Calculated properties

CH3 adsorbate on a clean CoSi2(111) substrate ending in a Si/Co/Si trilayer, coverage 0.91 per nm², intact by rev-vdW-DF2 => shortest C-Si bond length between adsorbate and surface 1.90 Å
CCCCC* on Si-terminated NiSi2(111) by rev-vdW-DF2 => minimum adsorbate–surface C–Si distance 1.80 Å, minimum adsorbate–surface C–Ni distance 2.24 Å, length of the longest C-C bond within the adsorbed species 1.37 Å
CHCHCHCHCH* on the Si-terminated hexagonal MoSi2(10-11) surface by rev-vdW-DF2 => minimum adsorbate–surface C–Si distance 1.87 Å, minimum adsorbate–surface C–Mo distance 2.37 Å, length of the longest C-C bond within the adsorbed species 1.47 Å
CN adsorbate on Si-terminated RhSi(011) with the MnP structure (lattice axes b < a < c) by rev-vdW-DF2 => minimum adsorbate–surface C–Si distance 1.85 Å, adsorbate C–N bond length 1.17 Å
C6H6 adsorbate on the silicon-terminated (112) face of tetragonal-phase WSi2 by rev-vdW-DF2 => minimum adsorbate–surface C–Si distance 2.01 Å, length of the longest C-C bond within the adsorbed species 1.49 Å
cyclo[CCHCHCHCH] adsorbed on silicon-terminated C54-TiSi2(111) by rev-vdW-DF2 (remark: the surface itself rearranges) => minimum adsorbate–surface C–Si distance 1.83 Å, minimum adsorbate–surface C–Ti distance 2.31 Å, length of the longest C-C bond within the adsorbed species 1.44 Å, adsorbate C–H bond length 1.09 Å
CH3CH2CH2CH2 adsorbed on the Ni/Si-terminated NiSi(111) surface by rev-vdW-DF2 => minimum adsorbate–surface C–Si distance 1.91 Å, length of the longest C-C bond within the adsorbed species 1.53 Å
chd adsorbed on Si-terminated Mo5Si3(110), chd: 1,3-cyclohexadiene by rev-vdW-DF2 => minimum adsorbate–surface C–Si distance 1.93 Å, minimum adsorbate–surface C–Mo distance 2.55 Å, length of the longest C-C bond within the adsorbed species 1.53 Å
CpH adsorbed on Si-terminated ZrSi2(021) (axes c < a < b) by rev-vdW-DF2 => minimum adsorbate–surface C–Si distance 1.99 Å, length of the longest C-C bond within the adsorbed species 1.55 Å
cyclo[C(CH2)CCHCHCH] adsorbed on Si-terminated PtSi(011) (axes b < a < c) by rev-vdW-DF2 => minimum adsorbate–surface C–Si distance 1.84 Å, minimum adsorbate–surface C–Pt distance 2.51 Å, length of the longest C-C bond within the adsorbed species 1.49 Å
CHCHCHCC* on Si-terminated NbSi2(10-12) by rev-vdW-DF2 => minimum adsorbate–surface C–Si distance 1.85 Å, minimum adsorbate–surface C–Nb distance 2.31 Å, length of the longest C-C bond within the adsorbed species 1.47 Å, adsorbate C–H bond length 1.10 Å
CH2CCH adsorbed on Si-terminated TaSi2(10-12) by rev-vdW-DF2 (remark: the surface itself rearranges) => minimum adsorbate–surface C–Si distance 1.91 Å, minimum adsorbate–surface C–Ta distance 2.22 Å, length of the longest C-H bond within the adsorbed species 1.11 Å, length of the longest C-C bond within the adsorbed species 1.52 Å